{"compound": "chalcopyrite ZnSiP₂", "space_group": "I4̄2d, tetragonal", "system": "gap: HSE06, wavelength: 589, thickness: 500", "method": "r2SCAN meta-GGA", "computed Kane energy of the transition across the least direct gap [eV]": 0.00}
{"compound": "cubic HeAlF₃", "space_group": "Pm3̄m, cubic", "system": "gap: HSE06, wavelength: 157, thickness: 500", "method": "r²SCAN+rVV10", "computed Kane energy of the transition across the least direct gap [eV]": 8.86}
{"compound": "tetragonal Ca₂CoH₅", "space_group": "I4mm, tetragonal", "system": "gap: HSE06, wavelength: 589, thickness: 500", "method": "r2SCAN meta-GGA", "computed Kane energy of the transition across the least direct gap [eV]": 0.32}
{"compound": "chalcopyrite BeSiAs₂", "system": "gap: HSE06, wavelength: 589, thickness: 500", "method": "r²SCAN+rVV10", "computed Kane energy of the transition across the least direct gap [eV]": 0.00}
{"compound": "rhombohedral Cs₂NaInH₆", "space_group": "R3̄m, rhombohedral", "system": "gap: G0W0, wavelength: 589, thickness: 500", "method": "r2SCAN meta-GGA", "computed Kane energy of the transition across the least direct gap [eV]": 0.00}
{"compound": "monoclinic CuGe₄P₃", "space_group": "Pc, monoclinic", "system": "gap: HSE06, wavelength: 589, thickness: 500", "method": "r2SCAN meta-GGA", "computed Kane energy of the transition across the least direct gap [eV]": 0.00}
{"compound": "Ni3TeO6", "space_group": "R-3", "system": "gap: HSE06, wavelength: 589, thickness: 500", "method": "r²SCAN+U", "computed Kane energy of the transition across the least direct gap [eV]": 0.10}
{"compound": "KAsO3", "space_group": "Pbcn", "system": "gap: G0W0, wavelength: 589, thickness: 500", "method": "r2SCAN meta-GGA", "computed Kane energy of the transition across the least direct gap [eV]": 0.03}
{"compound": "monoclinic LuMoO₄(OH)", "space_group": "P2₁/c, monoclinic", "system": "gap: HSE06, wavelength: 589, thickness: 500", "method": "r2SCAN meta-GGA", "computed Kane energy of the transition across the least direct gap [eV]": 0.00}
{"compound": "monoclinic TaI₃Br", "space_group": "Cm, monoclinic", "system": "gap: HSE06, wavelength: 589, thickness: 500", "method": "r²SCAN+rVV10", "computed Kane energy of the transition across the least direct gap [eV]": 0.02}
{"compound": "spinel MgIn₂Se₄", "system": "gap: G0W0, wavelength: 480, thickness: 500", "method": "r²SCAN+rVV10", "computed Kane energy of the transition across the least direct gap [eV]": 0.00}
{"compound": "monoclinic CuPSe₄", "space_group": "C2/c, monoclinic", "system": "gap: HSE06, wavelength: 589, thickness: 500", "method": "r2SCAN meta-GGA", "computed Kane energy of the transition across the least direct gap [eV]": 0.01}
{"compound": "NaMgFeF6", "space_group": "P-31c", "system": "gap: HSE06, wavelength: 589, thickness: 500", "method": "r²SCAN+U", "computed Kane energy of the transition across the least direct gap [eV]": 0.00}
{"compound": "tetragonal CsNa₂BP₂", "space_group": "I4/mmm, tetragonal", "system": "gap: HSE06, wavelength: 589, thickness: 500", "method": "r2SCAN meta-GGA", "computed Kane energy of the transition across the least direct gap [eV]": 0.00}
{"compound": "orthorhombic Ti₂N₂BrCl", "space_group": "Pmmn, orthorhombic", "system": "gap: HSE06, wavelength: 589, thickness: 500", "method": "r²SCAN+D3", "computed Kane energy of the transition across the least direct gap [eV]": 0.00}
{"compound": "monoclinic Li₂SiO₃", "space_group": "C2/m, monoclinic", "system": "gap: HSE06, wavelength: 157, thickness: 500", "method": "r2SCAN meta-GGA", "computed Kane energy of the transition across the least direct gap [eV]": 7.86}
{"compound": "tetragonal KCaBi", "space_group": "P4/nmm, tetragonal", "system": "gap: HSE06, wavelength: 589, thickness: 500", "method": "r²SCAN+rVV10", "computed Kane energy of the transition across the least direct gap [eV]": 5.28}
{"compound": "cubic Cs₂LiIr(CN)₆", "space_group": "Fm3̄m, cubic", "system": "gap: HSE06, wavelength: 589, thickness: 500", "method": "r²SCAN+rVV10", "computed Kane energy of the transition across the least direct gap [eV]": 2.07}
{"compound": "orthorhombic CdSeO₃", "space_group": "Pnma, orthorhombic", "system": "gap: HSE06, wavelength: 589, thickness: 500", "method": "r2SCAN meta-GGA", "computed Kane energy of the transition across the least direct gap [eV]": 0.04}
{"compound": "monoclinic Ba₂LuNbO₆", "space_group": "C2/m, monoclinic", "system": "gap: HSE06, wavelength: 589, thickness: 500", "method": "r2SCAN meta-GGA", "computed Kane energy of the transition across the least direct gap [eV]": 0.66}
{"compound": "orthorhombic Au₂IBr", "space_group": "Cmme, orthorhombic", "system": "gap: HSE06, wavelength: 589, thickness: 500", "method": "r²SCAN+rVV10", "computed Kane energy of the transition across the least direct gap [eV]": 0.00}
{"compound": "rock-salt BaO", "system": "gap: G0W0, wavelength: 589, thickness: 500", "method": "r2SCAN meta-GGA", "computed Kane energy of the transition across the least direct gap [eV]": 0.00}
{"compound": "BaS2O7", "space_group": "P-1", "system": "gap: HSE06, wavelength: 589, thickness: 500", "method": "r2SCAN meta-GGA", "computed Kane energy of the transition across the least direct gap [eV]": 0.01}
{"compound": "rhombohedral CsGeCl₃", "space_group": "R3m, rhombohedral", "system": "gap: G0W0, wavelength: 589, thickness: 500", "method": "r²SCAN+rVV10", "computed Kane energy of the transition across the least direct gap [eV]": 5.56}
{"compound": "cubic BaSbO₃", "space_group": "Fm3̄m, cubic", "system": "gap: HSE06, wavelength: 589, thickness: 500", "method": "r2SCAN meta-GGA", "computed Kane energy of the transition across the least direct gap [eV]": 3.51}
{"compound": "orthorhombic HfONH", "space_group": "Pnma, orthorhombic", "system": "gap: HSE06, wavelength: 589, thickness: 500", "method": "r²SCAN+D4", "computed Kane energy of the transition across the least direct gap [eV]": 0.00}
{"compound": "triclinic RhNbO₄", "space_group": "P1̄, triclinic", "system": "gap: HSE06, wavelength: 589, thickness: 500", "method": "r2SCAN meta-GGA", "computed Kane energy of the transition across the least direct gap [eV]": 0.00}
{"compound": "orthorhombic As₂O₃", "space_group": "Fdd2, orthorhombic", "system": "gap: HSE06, wavelength: 589, thickness: 500", "method": "r²SCAN+rVV10", "computed Kane energy of the transition across the least direct gap [eV]": 0.19}
{"compound": "orthorhombic SrSnO₃", "space_group": "Pnma, orthorhombic", "system": "gap: G0W0, wavelength: 589, thickness: 500", "method": "r²SCAN+rVV10", "computed Kane energy of the transition across the least direct gap [eV]": 0.00}
{"compound": "orthorhombic Au₄BrCl₃", "space_group": "Pmm2, orthorhombic", "system": "gap: HSE06, wavelength: 589, thickness: 500", "method": "r²SCAN+D4", "computed Kane energy of the transition across the least direct gap [eV]": 0.00}
{"compound": "FeVO3", "space_group": "R-3", "system": "gap: HSE06, wavelength: 589, thickness: 500", "method": "r²SCAN+U", "computed Kane energy of the transition across the least direct gap [eV]": 0.21}
{"compound": "trigonal BiMg₂GaS₅", "space_group": "P3m1, trigonal", "system": "gap: HSE06, wavelength: 500, thickness: 500", "method": "r2SCAN meta-GGA", "computed Kane energy of the transition across the least direct gap [eV]": 0.62}